Computed values

orthorhombic K₄NaLi₃S₂Se₂ in Fmm2 / DFT-LDA / ΔE_mix vs. P4mm K₂Li₂SSe and P4mm K₂Na₂SSe: 14.40 meV atom⁻¹